Compound, System, Functional, Remark, Isotropic on-site force constant of Ir [eV/Å²]
3C-carborundum, "Ir on the C site, in the q = +1 charge state", GGA-PBEsol, "from a small supercell, whose images affect the defect strongly", 28.0